compound	symmetry	case	functional	remark	calculated VBM–CBM gap [eV]
CaAuInGa (100)	C2/m, #12	5.2 Å film	hybrid DFT (HSE06)	-	0.00
ZrTa2C3	I4/mmm	(001) surface, 13.5 Å film	DFT (r2SCAN)	-	0.00
IrGa<sub>2</sub> (10-10)	P-62m, #189	6.1 Å film	HISS	-	0.00
Rb<sub>2</sub>MgZnAu<sub>2</sub>Te<sub>4</sub>	C222, #21	-	mBJ	-	2.55
AgTl3Te2	P21/c	(010) surface, 11.1 Å film	sX-LDA	doubtful: differences from other cells or methods may come from unequal k-meshes, smearings or other settings	1.02
WMo (111)	Fd-3m, #227	3.6 Å film	DFT (r2SCAN)	-	0.00
Ba<sub>2</sub>Cu<sub>3</sub>O<sub>5</sub> (100)	Cmmm, #65	7.9 Å film	DFT (r2SCAN)	-	0.00
Ta<sub>4</sub>GeSi	-	slab model of the (101) surface, about 8 Å thick	BEEF-vdW	-	0.00
Ba<sub>2</sub>ZnCdO<sub>2</sub>S<sub>2</sub>	Cm, #8	-	GW (G0W0@PBEsol)	-	3.17
Sn<sub>2</sub>PtS<sub>6</sub>	C2/m, #12	-	GW (G0W0@r2SCAN)	-	2.22
HfZr<sub>3</sub>CN<sub>3</sub> (110)	P4mm, #99	9.1 Å film	HISS	-	0.00
Pd<sub>7</sub>SnGe<sub>2</sub> (100)	I4/mmm, #139	6.0 Å film	hybrid DFT (HSE06)	-	0.00
SrZn (001)	Pnma, #62	12.4 Å film	DFT (PBEsol)	-	0.00
Pd<sub>3</sub>Te<sub>2</sub> (010)	Ibam, #72	16.4 Å film	HSE12	-	0.00
MgLaNi2P2	P-3m1	(11-20) surface, 7.9 Å film	hybrid DFT (HSE06)	-	0.00
VMoSi	-	slab model of the (10-10) surface, about 12 Å thick (on the ordered crystal's own axes), with Zr for the outermost V	hybrid DFT (HSE06)	-	0.00